DFT results

[r2SCAN+rVV10] TaNbS4 in P-6m2: reflectance at a wavelength of 450 nm = 32 %, reflectance at a wavelength of 550 nm = 28 %, reflectance at a wavelength of 633 nm = 28 %, reflectance at a wavelength of 650 nm = 28 %
[r2SCAN] tetragonal CrMn5Fe2 in I4/mmm: formation energy per atom = 0.04 eV atom⁻¹
[r2SCAN+U] rhombohedral Mn2CrTaO6 in R3: m_e* = 2.20 m_e
[r2SCAN+rVV10] TiSnTe6 in C2/m: stiffness coefficient c11 = 29.0 GPa, stiffness coefficient c12 = 11.3 GPa, stiffness coefficient c13 = 12.3 GPa, stiffness coefficient c22 = 86.2 GPa, stiffness coefficient c23 = 17.0 GPa, stiffness coefficient c33 = 45.7 GPa